We ran HSE06 on the neutral copper interstitial in tetragonal MoV₂TiO₁₀ [P4] (supercell size: 28 atoms) and found that its calculated occupied-unoccupied gap is 0.000 eV.
When the (112̄0) face of rhombohedral ordered Mg₀.₄Zn₀.₆S₀.₂Se₀.₈ [R3m] (film thickness 8.0 Å) is calculated with HSE06, the calculated bandgap is 3.27 eV.
We ran PBEsol on a (101̄1)-cut slab of diyttrium carbide (~9 Å thick, outermost Y replaced by Lu) and found that its work function Φ is 2.90 eV.
When the (100) face of monoclinic Nb₂Ta₂Ti [C2/m] (film thickness 20.0 Å) is calculated with HISS, the work function Φ is 3.78 eV.
We ran r2SCAN on trigonal Al₂CrNb₃C₂ [P3m1] and found that its elastic modulus C33 is 304.7 GPa, its elastic modulus C44 is 147.9 GPa, its Poisson's ratio (Voigt–Reuss–Hill average) is 0.233, its longitudinal sound speed in the polycrystalline material is 7.478 km s⁻¹, its polycrystalline transverse sound velocity is 4.415 km s⁻¹ and its Debye temperature from elastic constants is 609.0 K.
We ran r2SCAN on monoclinic IrSbP [P2₁/c] and found that its minimum distance between any two atoms is 2.356 Å.
We ran LDA on the (010) surface of CaNb2O6 [C2/m] (7.6 Å film) (remark: doubtful: it includes the strain energy of another functional's geometry) and found that its surface formation energy is 1.14 J/m².
When gallium at the platinum position (next to 3 Cu and 9 Pt) in hexagonal CuPd₂Pt₆ [P6̄m2] (Ga doping level: 4.17%) is calculated with r2SCAN (remark: doubtful), the average DOS within approximately ±0.4 eV of the Fermi level is 1.169 states/eV per atom.
When Hf3AuCu2Zn3 [P-62m] is calculated with MACE-MPA-0 (machine-learned potential) (remark: doubtful: it relaxed to a cell whose proportions differ from the given one's by over 8%), the lowest ω_opt(Γ) (< 0 if imaginary) is 70.66 cm⁻¹.
When the (010) face of monoclinic Bi₃AsSe₂ [C2/c] (film thickness 13.8 Å) is calculated with PBEsol, the work function Φ is 3.78 eV.
When rhombohedral RhIr₃Y₂ [R3̄m] is calculated with HSE06, the average DOS within approximately ±0.4 eV of the Fermi level is 0.516 states/eV per atom, the VRH shear modulus G is 88.34 GPa, the Hill Young's modulus EH is 231.7 GPa, the elastic modulus C11 is 339.9 GPa, the elastic modulus C12 is 159.2 GPa and the elastic modulus C13 is 126.9 GPa.
We ran HISS on orthorhombic ordered CrTeBr₀.₅I₀.₅ [Pmm2] and found that its largest atomic spin magnetic moment is 3.378 μ_B.
When a two-dimensional (2D) nanosheet of rhombohedral chromium triiodide [R3̄] (2-layer stack) is calculated with MVS, the ionization potential (IP) is 6.39 eV.
We ran SevenNet-l3i5 (machine-learned potential) on AgCu9 [P4/m] and found that its volume per atom is 12.5 Å³/atom.
We ran r2SCAN on the (100) face of tetragonal Mo₄Zr [I4/m] (film thickness 3.6 Å) and found that its average nearest-neighbor distance ⟨dNN⟩ is 2.458 Å, its extent of the slab's atomic coordinates along the surface normal is 1.956 Å and its minimum distance between any two atoms is 2.396 Å.
When tetragonal CuPd₆As [I4/mmm] is calculated with PBEsol, the elastic modulus C33 is 218.1 GPa, the elastic modulus C44 is 87.68 GPa, the Poisson's ratio (Voigt–Reuss–Hill average) is 0.382, the longitudinal sound speed in the polycrystalline material is 4.734 km s⁻¹, the polycrystalline transverse sound velocity is 2.069 km s⁻¹ and the Debye temperature from elastic constants is 287.5 K.
When hafnium at the tantalum position in tetragonal PtTa₂ [I4/mcm] (1 in every 16 substituted) is calculated with PET-OMat-S (machine-learned potential), the substitution energy E_sub is -0.44 eV.
We ran r2SCAN+rVV10 on lithium at the boron position in wurtzite boron phosphide (1 in every 24 substituted) and found that its substitution energy E_sub is 3.80 eV.
We ran SOGGA on Sn substituting for Te in PtTe2 [P-3m1] (8.33% Sn) and found that its average DOS within approximately ±0.4 eV of the Fermi level is 0.346 states/eV per atom.
When a neutral Nb vacancy (site 2 of 2) in TiNb2WAl12 [Cmm2] (48-atom cell) is calculated with HSE06, the average DOS within approximately ±0.4 eV of the Fermi level is 0.170 states/eV per atom.
We ran MACE-MPA-0 (machine-learned potential) on InGa5Al2N4P4 [P1] and found that its ΔHf is -0.33 eV per atom.
We ran PET-OMat-S (machine-learned potential) on rhombohedral Ti₂Zr₂CN₃ [R3m] (remark: without LO-TO splitting) and found that its highest Γ-point phonon frequency is 625 cm⁻¹.
When the (001) face of cubic Ca₈PN₄ [F4̄3m] (film thickness 15.7 Å) is calculated with vdW-DF-C09, the calculated bandgap is 0.00 eV.
When trigonal Mo₅Ta [P3̄m1] is calculated with BEEF-vdW (remark: doubtful: it includes the strain energy of another functional's geometry), the ΔHf is -0.08 eV per atom.
We ran optB88-vdW on a neutral Sb-on-Ni antisite in InNiSb [F-43m] (24-atom cell, from the pure elements) (remark: doubtful: it includes the strain energy of another functional's geometry) and found that its E_f is 3.60 eV.
We ran r2SCAN on orthorhombic Rh₄ScLa₂Ge₃ [C222] and found that its unit-cell parameter a is 5.928 Å, its b is 5.930 Å and its length of lattice vector c is 10.87 Å.
We ran WC on the (0001) surface of Ti3Mo2 [R-3m] (18.3 Å film) and found that its work function Φ is 3.18 eV.
When ruthenium at the tungsten position in D019 Ir₃W (1 in every 6 substituted) is calculated with HSE06, the substitution energy E_sub is 1.96 eV.
When mu-Fe₇W₆ is calculated with PBEsol+SOC (remark: doubtful), the average DOS within approximately ±0.4 eV of the Fermi level is 1.149 states/eV per atom, the largest atomic spin magnetic moment is 0.886 μ_B and the maximum on-site orbital magnetic moment (absolute value) is 0.131 μ_B.
When Cr substituting for V (site 1 of 2) in Cs2NaVF6 [R-3m] (1 in 4) is calculated with r2SCAN, the unit-cell parameter a is 6.252 Å, the length of lattice vector c is 30.28 Å, the mean distance between the dopant and its 6 nearest neighbours is 1.927 Å and the ΔV_atom/V_atom is -0.378 %.
When tetragonal AlZnPdRh [P4mm] is calculated with vdW-DF-cx, the average DOS within approximately ±0.4 eV of the Fermi level is 0.321 states/eV per atom.
We ran HSE06 on a neutral zirconium interstitial in triclinic Pd₄Zr₃Sb₄ [P1] (supercell size: 33 atoms, reference: pure elements) (remark: doubtful: it includes the strain energy of another functional's geometry) and found that its E_f is -1.48 eV.